Computed values

When Hf2(CN2)N2 [P-3m1, No. 164] (anion: N) is calculated with r2SCANh, the ΔE_hydrolysis (to NH3) is -1.65 eV per H₂O.
We ran an estimate of Ce³⁺'s light (r2SCAN+U ΔSCF and a learned potential's force constants) on barium zinc orthosilicate (BaZnSiO4) [P63, No. 173] and found that its estimated Stokes shift of the Ce³⁺ emission is 0.13 eV and its estimated bandwidth of each component of the Ce³⁺ emission doublet at room temperature is 148 meV.
When the (110) surface of Sr2ZnTeO6 [C2/m] is calculated with r2SCAN (remark: may be polar), the γ_surf is 1.71 J m⁻².
When interstitial Ar (Ar_i) in indium tin sulfide (In2SnS) [I-42d, No. 122] is calculated with the study of a defect (r2SCAN+rVV10, against HSE06's band edges), the formation energy of the defect with the Fermi level at mid-gap, under growth conditions that favour it is 1.61 eV and the interstitial formation energy at mid-gap (elemental reference) is 1.61 eV.